{"formula": "orthorhombic Sc3CoRu2", "sg": "Cmmm", "xc": "DFT-r2SCAN", "remark": "metallic, and in good metals electrons carry most of the heat", "K/G": 2.15, "P-wave velocity V_P [km s⁻¹]": 5.56, "v_t [km s⁻¹]": 2.98, "Debye sound velocity v_D [km s⁻¹]": 3.33, "Debye temp. [K]": 392, "minimum lattice thermal conductivity [W m-1 K-1]": 1.0}
{"formula": "monoclinic Ba3BiSb", "sg": "P21/c", "xc": "r²SCAN+rVV10", "K/G": 2.18, "P-wave velocity V_P [km s⁻¹]": 2.61, "v_t [km s⁻¹]": 1.39, "Debye sound velocity v_D [km s⁻¹]": 1.56, "Debye temp. [K]": 130, "minimum lattice thermal conductivity [W m-1 K-1]": 0.24}